First-principles data

## adsorbate-free Ir(111), surface Ir atom (bonded to 9 Ir, and to C of the adsorbate; 0.2 Å above the adsorbate-free surface's top heavy atom; one of 2 alike) beside reacted W(CO)6 (split into C4O4W (on Ir) and 2 × CO (on Ir)), 0.98 nm⁻² coverage
r²SCAN+rVV10 results
remark: other products may be lower
min. Ir-Ir bond distance: 2.70 Å
largest bonded Ir–Ir distance: 2.85 Å
iridium–carbon bond distance to the adsorbate: 1.83 Å